Simulation summary

When CdK2Ge (Cmcm) (external pressure of 3 GPa) is calculated with DFT (r2SCAN), the volume is 29.6 Å³/atom.
We ran PET-OMat-S+D3(BJ) (machine-learned potential) on Be4ZnS5 (I-4m2) and found that its bulk modulus B is 95 GPa.
When Nb2Cr2C3 (C2/m) is calculated with DFT (PBEsol), the volume is 10.7 Å³/atom.
When Ir3Cr (P6_3/mmc) (+2.25% [0001] uniaxial strain) is calculated with DFT (r2SCAN), the density of states N(E) averaged over approximately EF ± 0.2 eV is 0.731 states/eV per atom, the spin polarisation near the Fermi level is 37.66 % and the largest local spin magnetic moment μ_spin is 2.135 μ_B.
We ran PET-MAD-S 1.6 (machine-learned potential) on Sn2In3PdAg2Cu4 (Pm) and found that its volume is 19.4 Å³/atom.
When C8H9NOSe (P-1) (external pressure of 1.5 GPa) is calculated with HSE06+D3(BJ), the calculated Eg (direct) is 4.095 eV and the mh* (harmonic average over directions) is 2.795 mₑ.
We ran DFT (r2SCAN) on CoIr2W (Ama2) and found that its lattice parameter along the a axis is 4.305 Å, its lattice constant b is 9.356 Å, its cell parameter along the c axis is 5.375 Å, its ρ is 19.24 g/cc and its average nearest-neighbour interatomic distance is 2.611 Å.
We ran vdW-DF-cx on NiCo2Ru3WTi (I2_12_12_1) (external pressure of 8 GPa) and found that its density of states N(E) averaged over approximately EF ± 0.4 eV is 0.971 states/eV per atom.
When SnSTe (R-3m) is calculated with r2SCAN+rVV10 (remark: doubtful: it includes the strain energy of another functional's geometry), the formation energy from the elements is -0.25 eV atom⁻¹.
We ran r2SCAN+D3(BJ) on PtHf3S2Se6 (P2/m) and found that its volume is 23.6 Å³/atom.
When CuNa5N2 (I4/mmm) (external pressure of 2 GPa) is calculated with DFT (r2SCAN), the volume is 21.7 Å³/atom.
When CO2 (Pbcn) (at 2 GPa) is calculated with DD-RSH-CAM, the calculated bandgap is 12.17 eV.
We ran DFT (r2SCAN) on Pb2ZnWO6 (I4/m) and found that its volume is 12.8 Å³/atom.
We ran mTASK on Sn2RhHf6 (P-62m) and found that its calculated bandgap is 0.00 eV.
We ran SG4 on Li3NiBa2Si2 (P3m1) and found that its volume is 21.7 Å³/atom.
When SnMgS2 (Pmm2) is calculated with DFT (LDA) (remark: doubtful: it includes the strain energy of another functional's geometry), the formation energy from the elements is -0.92 eV atom⁻¹.
We ran M11 on SrMgO4 (C2/m) (external pressure of 12 GPa) and found that its calculated bandgap is 10.12 eV.
When Si3CS8 (C2) is calculated with SevenNet-0+D3(BJ) (machine-learned potential), the formation energy from the elements is -0.35 eV atom⁻¹.
When TaNb2Al12 (Cm) is calculated with PET-OMat-S (machine-learned potential) (remark: without LO-TO splitting), the highest phonon wavenumber at q = 0 (without LO–TO splitting) is 365 cm^-1.
We ran DFT (r2SCAN) on CdPbSn2S4 (Cmmm) and found that its modulus of rigidity (Hill average) is 27.70 GPa, its Young's modulus (Voigt–Reuss–Hill average) is 72.55 GPa, its νH is 0.309, its vL (polycrystal) is 4.107 km/s, its isotropic aggregate VS is 2.158 km/s and its θD from the mean sound velocity is 249.4 K.
We ran DFT (PBEsol) on K2O (P4_2/mnm) and found that its ρ is 2.052 g/cc, its average nearest-neighbour interatomic distance is 2.635 Å, its lattice parameter along the a axis is 6.054 Å, its cell parameter along the c axis is 4.159 Å and its K-site bond length averaged over the 3 nearest neighbours is 2.644 Å. Experiment gives K2O (phase not stated) a density of 2.32 g/cm³ (293 K, cubic).
We ran DFT (r2SCAN) on RhAl3 (P63/mmc) and found that its formation energy from the elements is -0.70 eV atom⁻¹.
We ran DFT (r2SCAN) on Tl6Co5Mn (Cmmm) (+2% (001) biaxial strain) and found that its magnetic moment per atom is 0.95 μB/atom.
We ran DFT (r2SCAN) on Sr3CoBi2O9 (P-3m1) and found that its density of states N(E) averaged over approximately EF ± 0.4 eV is 0.117 states/eV per atom, its spin polarisation near the Fermi level is -13.37 % and its largest local spin magnetic moment μ_spin is 1.313 μ_B.
We ran hybrid DFT (HSE06) on Sb3S4 (P63/m) and found that its calculated bandgap is 0.00 eV.
When Fe2MnMgN (P4/mmm) is calculated with MACE-MPA-0 (machine-learned potential) (remark: without LO-TO splitting), the highest phonon wavenumber at q = 0 (without LO–TO splitting) is 503 cm^-1.
We ran HSEsol on CsClF (I4/mmm) and found that its calculated bandgap is 4.82 eV.
We ran vdW-DF-cx on SnSrS3 (Pm-3m) (external pressure of 12 GPa) and found that its νH is 0.330, its vL (polycrystal) is 6.039 km/s, its isotropic aggregate VS is 3.044 km/s and its θD from the mean sound velocity is 361.4 K.
When WMo3S6Se2 (Imm2) (at 0.5 GPa) is calculated with r2SCAN+rVV10, the volume is 18.6 Å³/atom.
When RaAgSF (P4/nmm) (+3% uniaxial strain along [001]) is calculated with DFT (r2SCAN), the volume is 22.6 Å³/atom.
When VBPO (P4/nmm) is calculated with DFT (r2SCAN), the density of states N(E) averaged over approximately EF ± 0.2 eV is 0.292 states/eV per atom, the spin polarisation near the Fermi level is 78.93 % and the largest local spin magnetic moment μ_spin is 2.279 μ_B.
When TlCoRhTi (I-4m2) (in the unit cell of TiRhCoCd) is calculated with DFT (LDA), the calculated bandgap is 0.00 eV.